Simulation summary

Formula	System	Method	Remark	Quadrupole coupling C_Q of ¹⁷O [MHz]
low-density a-InGaZnO4 model with ρ = 5.24 g·cm⁻³	O atom (bonded to 2 In, 1 Ga and 1 Zn; 3.77 Å from the defect) at interstitial H (charge -1; as H on metal; nearest metals Zn at 1.8 Å, In at 1.9 Å, Zn at 2.7 Å, Ga at 2.7 Å and In at 2.8 Å)	LAK on r2SCAN geometries	such values missed their lab check; a learned potential made the glass; usually not the lowest form at this charge; includes a lasting rearrangement of the glass	-2.08